DFT results

DFT-r2SCAN gives an O atom (bonded to 2 In and 1 Ga; 3.98 Å from the defect) at an O vacancy (charge 0; the missing O was bonded to 2 In and 2 Zn; nearest metals Zn at 1.8 Å, In at 1.9 Å, Zn at 2.1 Å, In at 2.4 Å and Ga at 3.4 Å) in amorphous multicomponent oxide with In, Ga and Zn cations in a mole ratio of 4:2:3 (remark: such values missed their lab check; a learned potential made the glass) a ¹⁷O C_Q of 4.89 MHz and an asymmetry parameter η of the electric field gradient tensor of 0.34.
HSE06 on r2SCAN geometries predicts that an O atom (bonded to 2 Ga and 2 Zn; to 1 Ga and 2 Zn without the defect; 3.11 Å from the defect) at an O vacancy with one H 2.8 Å away (charge -1; as H on metal; the missing O was bonded to 1 Ga and 2 Zn; the metals nearest to the vacant site are Zn at 1.5 Å, Ga at 1.6 Å, Zn at 1.9 Å, Zn at 3.2 Å and Zn at 3.5 Å) in amorphous gallium-zinc oxide (1:5 Ga:Zn) (remark: such values missed their lab check; a learned potential made the glass; metals trap two of the electrons, and in HSE06 such forms are almost never as stable as charge +1) has a ¹⁷O C_Q of 2.22 MHz.
LAK on r2SCAN geometries predicts that an O atom (bonded to 1 In and 2 Ga at 1.85 to 2.11 Å) (the lower in coupling of 2 such) in amorphous In-Ga-Zn oxide (In:Ga:Zn = 1:4:1) (defect-free, quenched sample 7) (remark: such values missed their lab check; a learned potential made the glass) has a ¹⁷O C_Q of 4.72 MHz.
LAK on r2SCAN geometries predicts that an O atom (bonded to 3 In and 1 Zn; 3.42 Å from the defect) at an O vacancy with one H 2.6 Å away (charge -1; as H on metal; the missing O was bonded to 3 In and 1 Zn; the metals nearest to the vacant site are Ga at 1.7 Å, In at 1.7 Å, In at 2.5 Å, In at 2.9 Å and Zn at 3.2 Å) in amorphous multicomponent oxide with In, Ga and Zn cations in a mole ratio of 4:1:1 (remark: such values missed their lab check; a learned potential made the glass; metals trap two of the electrons, and in HSE06 such forms are almost never as stable as charge +1) has a ¹⁷O C_Q of 2.03 MHz.
HSE06 on r2SCAN geometries gives an O atom (bonded to 1 In and 2 Ga; 2.43 Å from the defect) at an O vacancy holding two H (charge +2; as one H on metal and a hydroxyl; the missing O was bonded to 1 In and 2 Ga; nearest metals Ga at 1.9 Å, In at 2.2 Å, Ga at 2.5 Å, Ga at 2.8 Å and Ga at 3.6 Å) in amorphous In-Ga oxide (In:Ga = 1:2) (remark: such values missed their lab check; a learned potential made the glass) a ¹⁷O C_Q of -3.34 MHz.
r2SCAN with semicore states gives an O atom (bonded to 1 Ga and 3 Zn at 1.88 to 2.13 Å) in amorphous Ga-Zn oxide (Ga:Zn = 1:2) (defect-free, quenched sample 7) (remark: such values missed their lab check; a learned potential made the glass) a ¹⁷O C_Q of 3.38 MHz.
LAK on r2SCAN geometries predicts that an O atom (bonded to 2 In and 2 Zn; 3.73 Å from the defect) at an O vacancy holding two H (charge +2; as one H on metal and a hydroxyl; the missing O was bonded to 2 In and 2 Zn; nearest metals In at 2.1 Å, Zn at 2.1 Å, Zn at 2.4 Å, In at 2.8 Å and Zn at 3.0 Å) in amorphous In-Zn oxide (In:Zn = 1:2) (remark: such values missed their lab check; a learned potential made the glass) has a ¹⁷O C_Q of 2.42 MHz.
LAK on r2SCAN geometries gives an O atom (bonded to 2 Ga and 1 Zn at 1.83 to 2.02 Å) in amorphous multicomponent oxide with In, Ga and Zn cations in a mole ratio of 1:2:1 (undefected host, quenched structure no. 6) (remark: such values missed their lab check; a learned potential made the glass) a ¹⁷O C_Q of 4.91 MHz.
LAK on r2SCAN geometries gives an O atom (bonded to 4 In at 2.11 to 2.43 Å) in amorphous indium-gallium oxide (2:1 In:Ga) (undefected host, quenched structure no. 7) (remark: such values missed their lab check; a learned potential made the glass) a ¹⁷O C_Q of 2.74 MHz.
LAK on r2SCAN geometries gives an O atom (bonded to 2 In and 1 Ga at 1.77 to 2.15 Å) in amorphous indium-gallium oxide (1:1 In:Ga) (undefected host, quenched structure no. 5) (remark: such values missed their lab check; a learned potential made the glass) a ¹⁷O C_Q of 5.16 MHz.
LAK on r2SCAN geometries predicts that an O atom (bonded to 2 In and 1 Zn at 1.95 to 2.15 Å) in amorphous indium-zinc oxide (5:1 In:Zn) (undefected host, quenched structure no. 7) (remark: such values missed their lab check; a learned potential made the glass) has a ¹⁷O C_Q of -3.19 MHz.
HSE06 on r2SCAN geometries gives an O atom (bonded to 1 In and 3 Zn; 3.32 Å from the defect) at an O vacancy with one H 4.8 Å away (charge -1; as H on metal; the missing O was bonded to 1 In and 2 Zn; the metals nearest to the vacant site are In at 1.4 Å, Zn at 2.0 Å, Zn at 2.5 Å, Zn at 3.1 Å and Zn at 3.3 Å) in amorphous multicomponent oxide with In, Ga and Zn cations in a mole ratio of 1:1:2 (remark: such values missed their lab check; a learned potential made the glass; metals trap two of the electrons, and in HSE06 such forms are almost never as stable as charge +1; the sign means little, as η is near 1) a ¹⁷O C_Q of -2.52 MHz.
LAK on r2SCAN geometries gives an O atom (bonded to 4 In; 3.89 Å from the defect) at interstitial H (charge -1; as H on metal; nearest metals In at 1.8 Å, In at 1.9 Å, In at 2.7 Å, In at 3.0 Å and Zn at 3.2 Å) in amorphous multicomponent oxide with In, Ga and Zn cations in a mole ratio of 3:2:1 (remark: such values missed their lab check; a learned potential made the glass; usually not the lowest form at this charge) a ¹⁷O C_Q of 1.87 MHz.
r2SCAN with semicore states predicts that an O atom (bonded to 1 In, 1 Ga and 1 Zn at 1.82 to 2.10 Å) in amorphous multicomponent oxide with In, Ga and Zn cations in a mole ratio of 2:3:1 (undefected host, quenched structure no. 5) (remark: such values missed their lab check; a learned potential made the glass) has a ¹⁷O C_Q of 4.21 MHz.
DFT-r2SCAN predicts that an O atom (neighbours Ga at 1.89 Å (which has 4 O), Ga at 1.99 Å (5 O), In at 2.20 Å (6 O), In at 2.31 Å (7 O); 2.47 Å from the defect) at interstitial H (charge -1; as H on metal; nearest metals Ga at 1.7 Å, In at 2.0 Å, Ga at 2.6 Å, In at 3.6 Å and Ga at 3.7 Å) in amorphous indium-gallium oxide (3:1 In:Ga) (remark: such values missed their lab check; a learned potential made the glass; usually not the lowest form at this charge) has a ¹⁷O C_Q of -1.90 MHz and an asymmetry parameter η of the electric field gradient tensor of 0.74.
LAK on r2SCAN geometries gives an O atom (bonded to 1 In and 2 Zn; 2.90 Å from the defect) at an O vacancy (charge +2; the missing O was bonded to 3 In and 1 Zn; nearest metals Zn at 2.1 Å, In at 2.2 Å, In at 2.4 Å, In at 2.6 Å and In at 3.5 Å) in amorphous multicomponent oxide with In, Ga and Zn cations in a mole ratio of 2:1:3 (remark: such values missed their lab check; a learned potential made the glass; includes a lasting rearrangement of the glass) a ¹⁷O C_Q of 4.92 MHz.
r2SCAN with semicore states gives an O atom (bonded to 2 In and 2 Zn at 1.96 to 2.19 Å) in amorphous multicomponent oxide with In, Ga and Zn cations in a mole ratio of 1:1:4 (undefected host, quenched structure no. 5) (remark: such values missed their lab check; a learned potential made the glass) a ¹⁷O C_Q of -1.79 MHz.
LAK on r2SCAN geometries predicts that an O atom (bonded to 1 In, 1 Ga and 2 Zn; 2.70 Å from the defect) at an O vacancy with one H 2.4 Å away (charge -1; as H on metal; the missing O was bonded to 2 In, 1 Ga and 1 Zn; the metals nearest to the vacant site are In at 1.7 Å, Ga at 1.9 Å, Zn at 2.3 Å, In at 2.6 Å and Zn at 3.4 Å) in amorphous multicomponent oxide with In, Ga and Zn cations in a mole ratio of 1:3:6 (remark: such values missed their lab check; a learned potential made the glass; it may ionize in a larger cell; metals trap two of the electrons, and in HSE06 such forms are almost never as stable as charge +1) has a ¹⁷O C_Q of -2.88 MHz.
HSE06 on r2SCAN geometries predicts that an O atom (bonded to 2 In and 1 Ga; 2.56 Å from the defect) at interstitial H (charge +1; as a hydroxyl; nearest metals Ga at 2.6 Å, In at 2.7 Å, In at 2.7 Å, Ga at 3.0 Å and Zn at 3.4 Å) in amorphous InGaZnO4 (remark: such values missed their lab check; a learned potential made the glass; includes a lasting rearrangement of the glass) has a ¹⁷O C_Q of 4.49 MHz.
HSE06 on r2SCAN geometries predicts that an O atom (bonded to 4 Zn; 3.55 Å from the defect) at an O vacancy (charge 0; the missing O was bonded to 4 Zn; nearest metals Zn at 1.6 Å, Zn at 1.8 Å, Zn at 1.9 Å, Zn at 2.1 Å and Zn at 3.5 Å) in amorphous indium-zinc oxide (1:3 In:Zn) (remark: such values missed their lab check; a learned potential made the glass) has a ¹⁷O C_Q of -2.89 MHz.
LAK on r2SCAN geometries predicts that an O atom (bonded to 2 Ga and 2 Zn; 2.69 Å from the defect) at an O vacancy holding one H (charge +1; as H on metal; the missing O was bonded to 3 Ga; nearest metals Ga at 1.9 Å, Ga at 2.0 Å, Ga at 2.3 Å, Ga at 3.4 Å and Ga at 3.4 Å) in amorphous gallium-zinc oxide (5:1 Ga:Zn) (remark: such values missed their lab check; a learned potential made the glass) has a ¹⁷O C_Q of -2.30 MHz.
DFT-r2SCAN gives an O atom (bonded to 2 Ga and 1 Zn; 2.60 Å from the defect) at an O vacancy with one H 2.5 Å away (charge -1; as H on metal; the missing O was bonded to 2 In, 1 Ga and 1 Zn; the metals nearest to the vacant site are In at 1.8 Å, In at 1.9 Å, Ga at 2.3 Å, Zn at 2.5 Å and Zn at 3.7 Å) in amorphous multicomponent oxide with In, Ga and Zn cations in a mole ratio of 1:3:2 (remark: such values missed their lab check; a learned potential made the glass; metals trap two of the electrons, and in HSE06 such forms are almost never as stable as charge +1) a ¹⁷O C_Q of -4.63 MHz and an asymmetry parameter η of the electric field gradient tensor of 0.79.
LAK on r2SCAN geometries gives an O atom (bonded to 3 Ga; 3.67 Å from the defect) at an O vacancy (charge 0; the missing O was bonded to 2 In and 2 Ga; nearest metals Ga at 1.0 Å, Ga at 2.2 Å, In at 2.2 Å, In at 2.8 Å and Ga at 3.2 Å) in amorphous indium-gallium oxide (1:5 In:Ga) (remark: such values missed their lab check; a learned potential made the glass) a ¹⁷O C_Q of 4.14 MHz.
LAK on r2SCAN geometries predicts that an O atom (bonded to 2 In and 1 Ga at 1.89 to 2.18 Å) in amorphous multicomponent oxide with In, Ga and Zn cations in a mole ratio of 3:1:1 (undefected host, quenched structure no. 5) (remark: such values missed their lab check; a learned potential made the glass) has a ¹⁷O C_Q of 3.23 MHz.